Formula, Symmetry, System, Theory, Remark, net spin magnetic moment per cell [μ_B], Largest on-site spin moment [μ_B], Magnitude of the largest atomic orbital magnetic moment [μ_B]
Pt2AgS4, P2/m, "As substituting for S (next to 2 Ag and 2 Pt), 1 in 16", PBEsol+SOC, "doubtful: the moment doesn't fit the electron count, so bands are partly filled on this k-mesh", 0.768, 0.179, 0.010